First-principles data

Compound & Case & Theory & Remark & q (E_VBM ≤ E_F ≤ E_CBM, Si0.25Ge0.75) [e] \\
\hline
V_O near the SiO2/relaxed Si0.25Ge0.75(001) interface & 0.5 Å into the amorphous SiO2 from interface 2, at a site bonded to 2 Si & DFT (r2SCAN) & one site in one model; shallow levels aren't counted & 0.00 \\